First-principles data

Calculations on NF3 on the Si(100)-(2×1):F surface, one F on every dimer atom (coverage 0.85 per nm², reacted: split into N (on Si) and 3 × F (on Si), 3 F-N bonds opened) with ωB97M-V//r2SCAN+rVV10 (remark: not checked against measurements; other products may be lower) yield a reaction energy for chemisorption from the gas, with reaction at the surface (negative = exothermic) of -12.96 eV.